When Bi₃SbTe₆ (Pm, #6) is calculated with HSE06@PBE, the calculated smallest valence-to-conduction band gap at the same k-point is 0.696 eV.